Simulation summary

At the r2SCAN+rVV10 level, acetylacetone (enol) adsorbed on amorphous HfO2 with 6.7 F per nm² (coverage 0.84 per nm², intact) (remark: not checked against measurements; one small patch, and a learned potential made the glass; the surface is metastable, as it has a lower form) shows an adsorption energy (negative if bound) of -1.71 eV. At the ωB97M-V//r2SCAN+rVV10 level, trimethyl(pyrrolidino)silane adsorbed on Si(100)-(2×1), with one Cl on each dimer atom (coverage 0.85 per nm², intact) (remark: not checked against measurements) shows an adsorption energy (negative if bound) of -0.58 eV. According to RPA+rSE@PBEsol//r2SCAN+rVV10, H2S adsorbed on amorphous SiO2 with 4.1 F per nm² (coverage 0.69 per nm², intact) (remark: not checked against measurements; one small patch, and a learned potential made the glass; the surface is metastable, as it has a lower form) has an adsorption energy (negative if bound) of -0.26 eV. At the rev-vdW-DF2//r2SCAN+rVV10 level, Zr(OMe)4 adsorbed on hydroxylated α-Al2O3(0001), with 15.3 bridging OH per nm² (coverage 0.73 per nm², intact) (remark: not checked against measurements; counts from the monomer, though the vapour can be largely dimers) shows an adsorption energy (negative if bound) of -1.63 eV.